Simulation summary

According to r2SCAN, Sr2Ni3ZnAs4 [P-4m2] has a worst-axis ρ_0λ of 43.7 ×10⁻¹⁶ Ω m².

At the r2SCAN level, Sr2Mg2Zn15 [R-3m] shows a worst-axis ρ_0λ of 16.7 ×10⁻¹⁶ Ω m².

According to r2SCAN, TiV6W [Amm2] has a worst-axis ρ_0λ of 15.0 ×10⁻¹⁶ Ω m².

At the r2SCAN level, ScMoB2 [Pmc21] shows a worst-axis ρ_0λ of 47.2 ×10⁻¹⁶ Ω m².

At the r2SCAN level, ScTaPd6 [P4/mmm] shows a worst-axis ρ_0λ of 64.2 ×10⁻¹⁶ Ω m².

According to r2SCAN, ScWRu2 [P4/mmm] has a worst-axis ρ_0λ of 23.7 ×10⁻¹⁶ Ω m².

According to r2SCAN, Ir5CuGa6 [P2/m] has a worst-axis ρ_0λ of 23.8 ×10⁻¹⁶ Ω m².

At the r2SCAN level, NaLiRhO3 [C2/m] shows a worst-axis ρ_0λ of 68.1 ×10⁻¹⁶ Ω m² and a transport spin polarisation of -100 %.

At the r2SCAN level, La3PdAg2In3 [P-62m] shows a worst-axis ρ_0λ of 30.3 ×10⁻¹⁶ Ω m².

At the r2SCAN level, Y5Ga2Si2 [Cmce] shows a worst-axis ρ_0λ of 34.6 ×10⁻¹⁶ Ω m².

At the r2SCAN level, Sc2Ni3P4 [P-4m2] shows a worst-axis ρ_0λ of 21.3 ×10⁻¹⁶ Ω m².

According to r2SCAN, Sc6Ge2AsSe3 [C2/m] has a worst-axis ρ_0λ of 39.8 ×10⁻¹⁶ Ω m².